* monoclinic ordered Ga0.2Al0.8As [Cm]: GGA-PBEsol ΔHf -0.4 eV per atom